Simulation summary

| Crystal | System | Functional | Remark | Result |
|---|---|---|---|---|
| Al2O3-on-Al0.25Ga0.75N heterostructure with (0001) substrate orientation | O atom (bonded to 3 Al at 1.78 to 2.00 Å; 6.4 Å from the defect's centre; 5.0 Å into the amorphous Al2O3 from the interface at the Ga face (0001) of Al0.25Ga0.75N) at an O vacancy (charge +1; spin moment 1 μB; 3.2 Å into the amorphous Al2O3 from the interface at the N face (000-1) of Al0.25Ga0.75N) in a stack | r2SCAN ΔSCF on HSE06 geometries | atoms' shifts narrowly missed their lab check; one small model of the interface; the glass has partly ordered; the mean of any spin-split line | O 1s binding energy shift with respect to the same atom without the defect 0.22 eV |
| alpha-Al2O3 | C at the O position, charge -1, spin 1/2, about C2 symmetry, nucleus: O with 4 Al at 1.80 to 2.09 Å, 2.64 Å from the atom with the most spin, mean of 2 alike | r2SCAN on HSE06 geometries | the sign means little, as η is near 1 | quadrupolar coupling constant χ of oxygen-17 -1.86 MHz |